Simulation summary

NaAuO2 (Cmcm), (100) surface, 3.6 Å film | HISS | computed smallest direct gap: 4.931 eV
trigonal Ca₂MgO₃ (P3̄m1), (112̄0) slab, 6.5-Å-thick slab | HSE | computed smallest direct gap: 3.562 eV
orthorhombic ZrSnSe₄ (Pmn2₁) | HSE06+D3(BJ) (remark: doubtful) | computed smallest direct gap: 0.575 eV
trigonal Ca₂H₃Br (P3̄m1) | HISS | computed smallest direct gap: 3.297 eV
Cu₂SiS₃, thin film exposing the (010) face, ≈11-Å-thick layer with the outermost S substituted by Se, indices in the ordered crystal's lattice basis | r²SCAN | computed smallest direct gap: 0.491 eV
tetragonal ordered GaAs₀.₈Sb₀.₂ (I4̄), (100) slab, 18.2-Å-thick slab | sX-LDA | computed smallest direct gap: 1.352 eV
monoclinic Ge₂PtSe₂Te₂ (C2/m), 2D sheet, 1 layer thick | HSE06+D3 | computed smallest direct gap: 1.645 eV
tetragonal BaBiS₂F (P4/nmm), (100) slab, 8.4-Å-thick slab | HISS+SOC | computed smallest direct gap: 1.854 eV
Ba₃In₂Bi₄, thin film exposing the (010) face, ≈7-Å-thick layer with the outermost In substituted by Ga, indices in the ordered crystal's lattice basis | HSE12s | computed smallest direct gap: 0.532 eV
NbCoGe (F-43m), (110) surface, 10.0 Å film | HISS | computed smallest direct gap: 0.507 eV
MgZnTe2 (Pnma), (001) surface, 11.5 Å film | HSE | computed smallest direct gap: 2.586 eV
orthorhombic Zn₃SSeTe (Imm2), (100) slab, 8.1-Å-thick slab | HSE | computed smallest direct gap: 2.452 eV
Ga4P3Sb (Cm), (010) surface, 4.0 Å film | HSE | computed smallest direct gap: 2.529 eV
monoclinic KNaZnSe₂ (C2/c), (001) slab, 8.1-Å-thick slab | HSE | computed smallest direct gap: 2.813 eV
trigonal Hg₃S₂Se (P3m1), (112̄0) slab, 6.3-Å-thick slab | HSEsol+SOC | computed smallest direct gap: 1.539 eV
trigonal LaPtI (P3̄m1), 2D sheet, 1 layer thick | HISS | computed smallest direct gap: 1.637 eV